quartz (silica) (P3221), P at the O position, q = +1, point group C1 by HSE06 at r2SCAN's lattice (remark: the ground state's spin is unsure) -> ⟨d(P–Si)⟩ over 2 Si neighbors of the defect P 2.217 angstrom